Calculations on SnSi6C in P3m1, #156 with HSE06 yield a calculated energy band gap of 0.0 eV.
Calculations on SrCu2Sn in R-3m with PBEsol yield a c13 of 18.82 GPa, a c33 of 70.74 GPa, a c44 of 17.24 GPa, a ħω_p (directional average) of 4.777 eV, an unscreened plasma energy in the basal plane of 5.399 eV and an intraband plasma energy for polarisation parallel to the c axis of 3.187 eV.
Calculations on cadmium tetraphosphide in P21/c, #14 with WC (remark: doubtful: it includes the strain energy of another functional's geometry) yield a formation energy per atom of -0.1 eV atom⁻¹.
Calculations on CdZn4Te5 in R3m with SevenNet-l3i5 (machine-learned potential) (remark: without LO-TO splitting) yield a maximum zone-center phonon frequency (no LO-TO splitting) of 173 cm⁻¹.
With PBEsol, we obtain for Na2N3Br in P4/mbm, #127 an average electron effective mass of 0.53 m₀.
Calculations on WTa2S5Te in P3m1, #156 with PBEsol yield a density of states N(E) averaged over approximately EF ± 0.2 eV of 0.780 states/eV per atom.
Calculations on GaAs2 in Pa-3, #205 with PBEsol yield a G_VRH of 28.44 GPa, a VRH-averaged elastic modulus E of 75.32 GPa, a c11 of 119.9 GPa, a c12 of 47.02 GPa, a c44 of 24.09 GPa and a Poisson's ratio from the Hill-averaged bulk and shear moduli of 0.324.
With LDA, we obtain for ordered TlI0.5Cl0.5 in Amm2, #38 (-1% biaxial strain in the (001) plane) a strain-induced change in total energy of 1.069 meV per atom and a half-trace of the in-plane stress tensor (compression negative) of -0.545 GPa.
With MACE-MPA-0 (machine-learned potential), we obtain for CaCuC2 in Amm2, #38 (remark: without LO-TO splitting) a maximum zone-center phonon frequency (no LO-TO splitting) of 1619 cm⁻¹.
With HSE06, we obtain for ordered Ba0.5Sr0.5Mg2 in Imm2, #44 (on the lattice of BaSrAl4) a calculated energy band gap of 0.0 eV.
Calculations on Mo2CuAl5 in P4/mmm, #123 with mBEEF yield a density of states N(E) averaged over approximately EF ± 0.2 eV of 0.099 states/eV per atom.
Calculations on Cd4SiGeO8 in F-43m, #216 (on the lattice of Zn4SiGeO8) with PBEsol yield a lowest optical phonon frequency at Γ (imaginary shown as negative) of -48.00 cm⁻¹, an average ε∞ of 4.269, a zero-frequency electronic refractive index (directional average) of 2.066 and a Δn (ne − no) of 0.000.